First-principles data

formula	symmetry	case	functional	remark	result
tetragonal Co5Mn(1 1 0) surface	P4/mmm, No. 123	thickness t = 5.2 Å	PBEsol	-	density of electronic states g(E) within roughly 0.2 eV on either side of the Fermi level 1.369 states/eV per atom; DOS spin polarization near EF -59.79 %; largest on-site spin moment 3.704 Bohr magnetons
Sc2Ag2C	R-3m	(11-20) surface, 9.7 Å film	r2SCAN+rVV10	-	density of electronic states g(E) within roughly 0.2 eV on either side of the Fermi level 0.471 states/eV per atom
rhombohedral NbHf3N4(11-20) surface	R-3m, No. 166	thickness t = 7.9 Å	r2SCAN+rVV10	-	density of electronic states g(E) within roughly 0.2 eV on either side of the Fermi level 0.512 states/eV per atom
YNi4GaAl2	R-3m	(11-20) surface, 4.0 Å film	optPBE-vdW	-	density of electronic states g(E) within roughly 0.2 eV on either side of the Fermi level 0.721 states/eV per atom
tetragonal Ir3Hf2Mg(1 0 1) surface	P4/mmm, No. 123	thickness t = 6.0 Å	r²SCAN	-	density of electronic states g(E) within roughly 0.2 eV on either side of the Fermi level 0.588 states/eV per atom
triclinic In2Pd8La(0 1 0) surface	P-1, No. 2	thickness t = 6.2 Å	AM05	doubtful	density of electronic states g(E) within roughly 0.2 eV on either side of the Fermi level 0.353 states/eV per atom
orthorhombic InTi5(1 0 0) surface	Cmmm, No. 65	thickness t = 8.2 Å	HSE06	-	density of electronic states g(E) within roughly 0.2 eV on either side of the Fermi level 0.848 states/eV per atom
Ni5Cu	P4/mmm	(101) surface, 4.8 Å film	rMS-RPBEl	-	density of electronic states g(E) within roughly 0.2 eV on either side of the Fermi level 0.766 states/eV per atom; DOS spin polarization near EF -52.97 %; largest on-site spin moment 0.868 Bohr magnetons